Computed values

TiS2, sheet / rev-vdW-DF2 / average in-plane Young's modulus of the sheet: 53.06 N/m
NpTeO$_5$, atomically thin sheet / MACE-MPA-0+D3(BJ) (machine-learned potential) / average in-plane Young's modulus of the sheet: 49.55 N/m
AsSbSeTe$_2$, atomically thin sheet / PET-OMAD-S (machine-learned potential) / average in-plane Young's modulus of the sheet: 38.32 N/m
ThNI, sheet / PBEsol / average in-plane Young's modulus of the sheet: 127.7 N/m
hafnium disulphide (HfS$_2$), atomically thin sheet / LDA / average in-plane Young's modulus of the sheet: 83.72 N/m
ordered AlTe$_{0.5}$Se$_{0.5}$, atomically thin sheet / SevenNet-0 (machine-learned potential) / average in-plane Young's modulus of the sheet: 45.54 N/m
WSSe, atomically thin sheet / PET-MAD-S 1.6 (machine-learned potential) / average in-plane Young's modulus of the sheet: 124.5 N/m